Simulation summary

LAK on r²SCAN geometries predicts that an In atom (neighbours O at 2.04, 2.16, 2.19, 2.23, 2.24 and 2.63 Å; nearest metal In at 3.22 Å; 2.28 Å from the defect) at interstitial H (charge +1; as a hydroxyl; nearest metals In at 2.3 Å, Zn at 2.4 Å, Zn at 2.4 Å, Ga at 2.7 Å and In at 2.8 Å) in amorphous InGaZnO4 cooled from the melt at 3 K/ps (remark: such values missed their lab check, which had only other elements; a learned potential made the glass; includes a lasting rearrangement of the glass) has a ¹¹⁵In C_Q of 251 MHz and an asymmetry parameter η of the electric field gradient tensor of 0.69.